GFN1-xTB (tight binding) run on trigonal Ge₃Si₅ [#156], -3% biaxial strain parallel to (0001), zero out-of-plane strain finished: energy relative to the unstrained cell = 27.72 meV/atom, mean in-plane stress, positive in tension = -6.987 GPa
CHGNet 0.3.0 (machine-learned potential) run on trigonal AuAg₃In₄ [#156], under uniaxial strain of +2.4% in the [0001] direction, other dimensions fixed finished: energy relative to the unstrained cell = 2.032 meV/atom, uniaxial stress, positive in tension = 1.104 GPa
DFT (PBE) run on Ga4PAs2Sb [Amm2], +2% uniaxial strain along [010] finished: energy relative to the unstrained cell = 2.787 meV/atom, uniaxial stress, positive in tension = 1.879 GPa
MEAM (force field) run on tetragonal Co₁₅Al₄ [#123], (001) biaxial strain, ε = -3% finished: energy relative to the unstrained cell = 20.66 meV/atom, mean in-plane stress, positive in tension = -9.425 GPa
GFN1-xTB (tight binding) run on GaAl2PAs2 [P3m1], -3.6% biaxial strain in the (0001) plane finished: energy relative to the unstrained cell = 27.16 meV/atom, mean in-plane stress, positive in tension = -5.806 GPa
PET-OMat-S (machine-learned potential) run on TaW4Nb3 [Cmmm], +4.5% shear strain between [001] and [010] finished: energy relative to the unstrained cell = 9.281 meV/atom, shear stress = 3.938 GPa
DFT-LDA run on orthorhombic tridymite (SiO₂) [#20], +1% [010] uniaxial strain finished: energy relative to the unstrained cell = 0.324 meV/atom, uniaxial stress, positive in tension = 0.833 GPa
r2SCAN meta-GGA run on α-MgSO₄, (001) biaxial strain, ε = -1.5% finished: energy relative to the unstrained cell = 3.789 meV/atom, mean in-plane stress, positive in tension = -3.354 GPa
GFN1-xTB (tight binding) run on zinc-blende AlAs [#216], (110) biaxial strain, ε = +1.6% finished: energy relative to the unstrained cell = 4.024 meV/atom, mean in-plane stress, positive in tension = 1.864 GPa
MACE-MPA-0 (machine-learned potential) run on Sc4AlN5 [R-3m], +3.6% shear strain between [11-20] and [0001] finished: energy relative to the unstrained cell = 6.221 meV/atom, shear stress = 5.076 GPa
DFT-LDA run on orthorhombic H [#65], [010]–[100] shear strain: +0.75% (remark: doubtful: this method may have relaxed the cell to another structure than the given one) finished: energy relative to the unstrained cell = 0.319 meV/atom, shear stress = 0.329 GPa
DFT (PBEsol) run on tetragonal Rb₂MgZnF₆ [#123], (001) biaxial strain, ε = +1.5% finished: energy relative to the unstrained cell = 2.160 meV/atom
DFT (PBE) run on hexagonal TaNb₆N₇ [#187], (0001) biaxial strain, ε = -2.4% finished: energy relative to the unstrained cell = 30.48 meV/atom, mean in-plane stress, positive in tension = -19.10 GPa
MACE-MPA-0 (machine-learned potential) run on tetragonal Sr₂ZrRuO₆ [#87], (001) biaxial strain, ε = +1.5% finished: energy relative to the unstrained cell = 4.778 meV/atom, mean in-plane stress, positive in tension = 3.759 GPa
PET-OMat-S (machine-learned potential) run on WVS2Te2, sheet, +1.5% biaxial strain in its plane finished: energy relative to the unstrained cell = 5.594 meV/atom, mean in-plane stress, positive in tension = 1.744 N/m
DFT (PBE) run on monoclinic Nb₃W₄ [#8], [010]–[001] shear strain: +3% finished: energy relative to the unstrained cell = 5.120 meV/atom, shear stress = 3.213 GPa
DFT-LDA run on rhombohedral Li₂TaSbO₆ [#146], (0001) biaxial strain, ε = +1% finished: energy relative to the unstrained cell = 1.322 meV/atom, mean in-plane stress, positive in tension = 2.447 GPa
SevenNet-l3i5 (machine-learned potential) run on tetragonal Sr₂HfRuO₆ [#87], +1.2% [110] uniaxial strain finished: energy relative to the unstrained cell = 1.397 meV/atom, uniaxial stress, positive in tension = 2.810 GPa
Tersoff (force field) run on orthorhombic SiGe [#44], -1.6% [100] uniaxial strain finished: energy relative to the unstrained cell = 2.445 meV/atom, uniaxial stress, positive in tension = -2.282 GPa
PET-OMat-S (machine-learned potential) run on rhombohedral Mn₂ZrTiO₆ [#146], +1% [1-100] uniaxial strain finished: energy relative to the unstrained cell = 0.679 meV/atom, uniaxial stress, positive in tension = 1.777 GPa
DFT (PBEsol) run on L21 AuAgZn₂, (001) biaxial strain, ε = +0.8% (remark: doubtful) finished: energy relative to the unstrained cell = -1.066 meV/atom
r2SCAN meta-GGA run on tetragonal Ba₃HfSn₂O₉ [#123], (001) biaxial strain, ε = -3% finished: energy relative to the unstrained cell = 31.57 meV/atom, mean in-plane stress, positive in tension = -12.26 GPa
MACE-MPA-0 (machine-learned potential) run on BiTeI, nanosheet, +2% in-plane biaxial strain finished: energy relative to the unstrained cell = 4.257 meV/atom, mean in-plane stress, positive in tension = 0.577 N/m
PET-OMat-S (machine-learned potential) run on tetragonal PdNi₉Al₂ [#123], (001) biaxial strain, ε = -2% finished: energy relative to the unstrained cell = 6.523 meV/atom, mean in-plane stress, positive in tension = -4.808 GPa